Ge2As2Te5 in P-3m1, Sb substituting for Ge, 25% Sb; TASK; calculated E_LUMO − E_HOMO: 0.000 eV
L12 NbRu3 in Pm-3m, Si substituting for Nb, 12.5% Si; DFT-r2SCAN; near-Fermi-level density of states (DOS, window half-width ≈ 0.4 eV): 1.035 states/eV per atom
Ca6Mg2N in Fm-3m, neutral N vacancy (V_N), 36-atom host supercell, chemical potentials taken from the elemental phases; rev-vdW-DF2 (remark: doubtful: it includes the strain energy of another functional's geometry); defect formation energy: 3.0 eV
Ir2NiCu2Al3 in Cmm2, substitutional Pt on the Ni site (Pt_Ni), 1/4 substitution; r2SCAN+rVV10; near-Fermi-level density of states (DOS, window half-width ≈ 0.4 eV): 0.442 states/eV per atom
CoCuF6 in C2/m, substitutional Ag on the Cu site (Ag_Cu), 1/4 substitution; r2SCAN+rVV10 (remark: doubtful); largest local spin magnetic moment μ_spin: 3.137 μB
In3PAs2 in Pm; DFT-PBEsol; θD^el: 248.4 K
TiPd2 in I4/mmm, substitutional Au on the Ti site (Au_Ti), 20% Au doping; HSE12s; near-Fermi-level density of states (DOS, window half-width ≈ 0.4 eV): 0.491 states/eV per atom
InGa5P2As4 in Cm, neutral Ga vacancy (V_Ga) (site 4 of 5), supercell of 36 atoms; DFT-r2SCAN; mean radial displacement of the defect's first coordination shell (positive outward): -0.117 Å; max. displacement of host atoms: 0.173 Å
InAu2Bi in Pm, neutral native Au interstitial (Au_i), supercell of 24 atoms; r2SCAN+rVV10; near-Fermi-level density of states (DOS, window half-width ≈ 0.4 eV): 0.347 states/eV per atom
(0001)-oriented Pt7Ag2 surface in P-31m, film 20.7 angstroms in thickness; DFT-r2SCAN; E_surf: 1.4 J/m²
La2Pt3AgSi4 in P-4m2; DFT-r2SCAN; near-Fermi-level density of states (DOS, window half-width ≈ 0.4 eV): 0.406 states/eV per atom
Pb3CdSn2S6 in P-1, neutral Sn-on-Pb antisite (site 1 of 2), 36-atom cell, from the pure elements; PET-OMAD-S (machine-learned potential); defect formation energy: 0.2 eV
Mn4FeAl5 in P4/mmm; DFT-PBEsol; formation enthalpy: -0.3 eV per atom
Ta2MoPd in P4/mmm, substitutional W on the Ta site (W_Ta), 1/16 substitution; r2SCAN+SOC; near-Fermi-level density of states (DOS, window half-width ≈ 0.4 eV): 0.756 states/eV per atom
Ge8SSe7 in Cm, Sb substituting for Se (site 1 of 5), 1 in 14; r2SCAN+rVV10; energy of substitution: 1.7 eV
MgZnSe2 in Cm, neutral Se vacancy (V_Se) (next to 4 Zn), biaxial ε∥ = +0.8% in (10-10) ({211} in cubic indices), 32 atoms/cell; DFT-PBEsol; mean radial displacement of the defect's first coordination shell (positive outward): -0.059 Å; max. displacement of host atoms: 0.785 Å
SrCa2ZnO4 in Cmcm, substitutional Al on the Zn site (Al_Zn), 1/4 substitution; optB88-vdW (remark: doubtful: it includes the strain energy of another functional's geometry); energy of substitution: -1.9 eV
Hf3Zr3Zn2O2 in Cm; MACE-MPA-0 (machine-learned potential); polycrystalline shear wave velocity: 2.599 km s⁻¹; θD^el: 338.8 K
LiGaSe2 in I-42d; DFT-r2SCAN; electron effective mass m*: 0.28 m_e
Ca5Ge3O11 in P-1, substitutional S on the O site (S_O) (site 4 of 11), 1/22 substitution; PBE0; calculated largest Eg near the Fermi energy: 5.768 eV; calculated E_LUMO − E_HOMO: 5.768 eV
(100)-oriented In3Al2Sb5 surface in I-4m2, film 9.0 angstroms in thickness; rMS-RPBEl; ionization potential: 4.6 eV
Pt2Cu in Cmcm, (010) surface, 11.5 Å film; rev-vdW-DF2; workfunction: 5.6 eV
BaMgCu in P4/nmm; DFT-PBEsol; near-Fermi-level density of states (DOS, window half-width ≈ 0.4 eV): 0.724 states/eV per atom
BaCuN in P-1, neutral H interstitial (H_i), supercell of 36 atoms; r2SCAN+D4; calculated E_LUMO − E_HOMO: 0.000 eV
Nb2WTiSi4 in Pmm2, substitutional Mo on the W site (Mo_W), 1/4 substitution; optPBE-vdW; near-Fermi-level density of states (DOS, window half-width ≈ 0.4 eV): 0.550 states/eV per atom
(100)-oriented Zr2IrPtSi2 surface in Pmn2_1, film 5.8 angstroms in thickness; r2SCAN+rVV10+SOC; near-Fermi-level density of states (DOS, window half-width ≈ 0.2 eV): 0.752 states/eV per atom
AgGa2AsSe2 in I-4m2, (100) surface, 8.0 Å film; DFT-r2SCAN; ionization potential: 4.6 eV
Sb2SeTe2 in C2/m; rev-vdW-DF2; average layer spacing d_avg: 9.998 Å
(311)-oriented cubic Ca2Sn surface, film 11.3 angstroms in thickness; PET-OMAD-S (machine-learned potential); E_surf: 0.9 J/m²
YSc4AlN6 in P3m1, substitutional Sn on the Sc site (Sn_Sc) (site 3 of 4), 25% Sn doping; optB86b-vdW; calculated largest Eg near the Fermi energy: 0.720 eV; calculated E_LUMO − E_HOMO: 0.000 eV
Ni2Cu13 in P-1, (100) surface, 8.1 Å film; HISS (remark: doubtful: it includes the strain energy of another functional's geometry); E_surf: 1.7 J/m²
(110)-oriented InGeI3 surface in Cmcm, film 12.4 angstroms in thickness; DFT (LDA) (remark: doubtful: it includes the strain energy of another functional's geometry); E_surf: 0.2 J/m²